| formula | space group | system | functional | result |
|---|---|---|---|---|
| HfZrSeS2O3 | - | 2D form | PBE | avg. NN distance r_NN 2.022 Å; thickness d from the bottommost to the topmost atom 6.222 Å; lattice parameter along the a axis 3.432 Å; unit cell dimension b 5.061 Å; average nearest-neighbor distance for sulfur atoms 2.167 Å; average nearest-neighbor distance for oxygen atoms 1.902 Å |
| BiSbTe3 | #160 | 2D form, 3 layers thick | PBE+D3(BJ) | avg. NN distance r_NN 3.053 Å; thickness d from the bottommost to the topmost atom 27.63 Å; mean spacing of neighbouring layers 10.09 Å |